Calculated properties

crystal  space group  theory  formation energy [eV/atom]
Mg2CdSnTe4  P2/m, #10  SCAN  -0.56